Simulation summary

Q: What does DFT-HSE06 give for the Te_S defect (site 1 of 3) in Ag3AsS4 (space group #31) (1 out of 16)?
A: The a-axis length is 7.954 angstrom, the b is 7.070 angstrom, the c is 6.698 angstrom, the average distance from the dopant site to its 4 nearest neighbors is 2.709 angstrom and the per-atom volume change ΔV/V0 is 2.092 %.

Task: estimate the DFT-PBEsol result for a (100) film of Co2N (about 8 Å thick).
Answer: average DOS within approximately ±0.2 eV of the Fermi level 1.081 states/eV per atom

Task: estimate the DFT-r2SCAN result for a (100)-oriented surface of AgBiF4 (space group #109) (11.5 Å slab).
Answer: surface energy γ 0.3 J/m2

Task: estimate the DFT-HSE06 result for In substituting for Sn in Cu2HgSnSSe3 (space group Cm) (1 in 4).
Answer: calculated width of the largest electronic gap close to EF 0.503 eV and calculated energy gap between occupied and unoccupied states 0.000 eV

Q: What does DFT-PBEsol give for a (001) film of MgZnO2 (about 12 Å thick ({110} on the underlying cubic axes))?
A: The E_vac − E_VBM is 5.9 eV.

Q: What does DFT-r2SCAN give for BaPd6Ge4 (space group P-6m2)?
A: The average DOS within approximately ±0.4 eV of the Fermi level is 0.413 states/eV per atom.

Task: estimate the DFT-r2SCAN result for BaSr3CaZn (space group #139).
Answer: transverse sound velocity vt of the polycrystalline aggregate 1.681 km s⁻¹ and θD from the mean sound velocity 155.0 K

Task: estimate the DFT-HSE06 result for the H_i^{0} defect in Cu6ZnGa (space group #187) (24-atom simulation cell).
Answer: average DOS within approximately ±0.4 eV of the Fermi level 0.226 states/eV per atom

Q: What does DFT-r2SCAN give for ordered Mg0.2Hg0.8Se0.4S0.4Te0.2 (space group #5)?
A: The formation energy referenced to the I-4m2 phases of MgHg4S4Te and MgHg4Se4Te is -8.891 meV atom⁻¹.

Task: estimate the DFT-r2SCAN result for the Au_Pd defect (14-fold site) in Mg2Pd4In3 (space group #164) (1 out of 16).
Answer: a-axis length 4.575 angstrom, c 8.735 angstrom, average distance from the dopant site to its 14 nearest neighbors 3.086 angstrom and per-atom volume change ΔV/V0 0.789 %

Q: What does DFT-HSE06 give for the Cd_Ru defect in B2 RuAl (1 out of 16)?
A: The average DOS within approximately ±0.4 eV of the Fermi level is 0.461 states/eV per atom.

Task: estimate the DFT-r2SCAN result for Cr3OsS4 (space group #2).
Answer: θD from the mean sound velocity 488.7 K